Compound  Case  Method  Remark  Result
an In vacancy near the interface of Al2O3 on In-terminated InP(001)  0.2 Å into the InP from interface 1, the upper cation-terminated (001) face of InP against Al2O3, at a site bonded to 3 O + 2 P, Fermi level at the VBM of InP, against tetragonal In  HISS  one site in one model; the defect moves or rebonds away from this site; includes a wider rearrangement of the stack; a hybrid's energy for a metal is a doubtful reference; not checked against measurements  defect formation energy E_f for q = +2 1.47 eV; defect formation energy E_f for q = +1 1.66 eV
atomic O adsorbed on Ru(0001) precovered with 11.8 F per nm²  1.02 nm² cell  RPBE//rev-vdW-DF2  the same calculation in rev-vdW-DF2 missed its lab check on clean surfaces  E_f (vs. H2O(g), H2(g)) 1.11 eV; change in adsorbate binding energy from the clean surface (positive = weakened, negative = strengthened) 1.29 eV
oxygen vacancy (V_O) in the vicinity of the SiO2/Si(111) interface  4.5 Å into the amorphous SiO2 from interface 1, site bonded to 2 Si, EF at the VBM of Si, vs. O2 molecules  HISS  one site in one model; not checked against measurements  defect formation energy E_f for q = +2 7.88 eV; defect formation energy E_f for q = +1 7.42 eV; defect formation energy E_f for q = 0 5.80 eV
N_O defect near the interface between amorphous HfO2 and the amorphous InGa3Zn2O8 beneath it  2.3 Å into the amorphous InGa3Zn2O8 from interface 1, at a site bonded to 2 Ga + 1 In, Fermi level at the VBM of amorphous InGa3Zn2O8, against N2 molecules and O2 molecules  HSE06  one site in one model; includes a wider rearrangement of the stack; not checked against measurements  defect formation energy E_f for q = 0 4.28 eV